Q: What does r2SCAN+rVV10 give for the point defect Ca_Ge in alpha-GeSe?
A: The Bader charge of the Ca atom in charge state 0 is 1.48 e.